Simulation summary

Zn2SnGeW2O12 [P-3] / DFT-HSE06 (remark: doubtful: it includes the strain energy of another functional's geometry) / ΔE_mix vs. P-31c ZnSnWO6 and P-31c ZnGeWO6: -0.207 meV atom⁻¹